First-principles data

VAl2B2O7 (R32), W substituting for V, 1 in 4 by DFT-HSE06 (remark: doubtful: it includes the strain energy of another functional's geometry) -> substitution energy 6.95 eV
(10-10)-oriented hexagonal Sc3IrGa5 surface (P-62m), t_film = 11.4 Å by HISS -> density of states within about 0.2 eV of the Fermi level 0.294 states/eV per atom